DFT results

With r2SCAN, we obtain for monoclinic Mn₈Si (No. 11) a volumetric mass density of 6.48 g/cm³, a ΔE vs. competing phases of 35 meV/atom, an E_coh per atom of 3.48 eV atom⁻¹ and a DOS at the Fermi level of 0.54 per eV per atom. Calculations on orthorhombic Ti₂Cr₃Ge₄ (No. 62) with r2SCAN yield a total magnetic moment per atom of 0.00 μB per atom. With r2SCAN+U, we obtain for TiTaO3 (C2) a highest magnetic moment on any atom of 1.00 μB, a magnetisation μ_0M of 0.00 T and an E(lowest non-FM order) − E(FM) of -78 meV per magnetic atom. Calculations on tetragonal ReMn₃Al₂Ge₂ (No. 115) with r2SCAN yield a compression modulus of 129 GPa. Calculations on monoclinic Ba₂CuInS₄ (No. 5) with r2SCAN yield an atomic volume of 26.0 Å³ per atom. Calculations on orthorhombic PdAs₂S₄ (No. 29) with r2SCAN+rVV10 yield an atomic volume of 21.8 Å³ per atom. Calculations on tetragonal CsLiMn₂P₂ (No. 129) with HSE06 yield a computed energy gap of 1.48 eV. With r2SCAN+U, we obtain for MnReF6 (P2/c) a highest magnetic moment on any atom of 4.12 μB and a magnetisation μ_0M of 0.00 T. With r2SCAN, we obtain for PaPt3B2 (Cmmm) (remark: the magnetic order is undecided) a highest magnetic moment on any atom of 0.80 μB, a magnetisation μ_0M of 0.00 T, an abs(P(E_F)) of 0.00 % and an E(lowest non-FM order) − E(FM) of -3 meV per magnetic atom. Calculations on tetragonal MgCr₂Si₂ (No. 139) with r2SCAN yield a formation energy of -0.05 eV atom⁻¹. With r2SCAN, we obtain for orthorhombic NiFeCrS₄ (No. 74) an atomic volume of 17.0 Å³ per atom. With AFQMC on cohesion (against r2SCAN), we obtain for CuAu-ordered CuGaSe₂ an AFQMC correction to the cohesive energy of 0.03 eV atom⁻¹. With r2SCAN, we obtain for monoclinic MnPdPt (No. 6) a highest magnetic moment on any atom of 4.08 μB, a magnetisation μ_0M of 0.00 T, an abs(P(E_F)) of 0.00 % and an E(lowest non-FM order) − E(FM) of -133 meV per magnetic atom. With r2SCAN+rVV10, we obtain for monoclinic Y₂ZrGeSe₆ (No. 14) (nonmagnetic calculation) a computed energy gap of 0.89 eV. With r2SCAN, we obtain for tetragonal GdAlO₂ (No. 123) a highest magnetic moment on any atom of 6.90 μB, a magnetisation μ_0M of 0.00 T, an abs(P(E_F)) of 0.00 % and an E(lowest non-FM order) − E(FM) of -5 meV per magnetic atom. With r2SCAN+U, we obtain for Na5MnOF5 (R3m) an atomic volume of 12.4 Å³ per atom. With r2SCAN, we obtain for a cubic MnFe₅(210) slab (No. 216) a surface energy σ of 2.16 J m-2. With r2SCAN+DMFT at 600 K with a fixed double counting, paramagnetic, we obtain for V11Mn8Al5 (C2/m) a paramagnetic DMFT band gap of 0.0 eV, a largest equal-time local moment along one axis in DMFT of 2.19 μB and a largest long-lived local moment of the paramagnet along a single axis from dynamical mean-field theory of 0.94 μB. With r2SCAN, we obtain for trigonal ZrB₃ (No. 164) a formation energy of -0.74 eV atom⁻¹. With r2SCAN+rVV10, we obtain for tetragonal MgCN₂ (No. 122) (remark: without LO-TO splitting) a highest-frequency Γ mode without LO–TO splitting of 2123 cm^-1. Calculations on orthorhombic Be₄NiO₅ (No. 31) with r2SCAN+U yield a formation energy of -2.64 eV atom⁻¹. With HSE06, we obtain for SrMgTe2 (P-3m1) a computed minimum direct band gap of 2.93 eV. With r2SCAN, we obtain for tetragonal NiRh₃Al₄ (No. 139) a volumetric mass density of 7.64 g/cm³, a ΔE vs. competing phases of 34 meV/atom, an E_coh per atom of 5.43 eV atom⁻¹ and a DOS at the Fermi level of 0.34 per eV per atom. With r2SCAN+rVV10, we obtain for triclinic NdAlBi₂ (No. 2) a formation energy of -0.57 eV atom⁻¹.